Calculated properties

According to r2SCAN meta-GGA, Sr2TeH2 (space group I4/mmm) has a lattice constant a of 4.170 Å and a lattice constant c of 13.03 Å.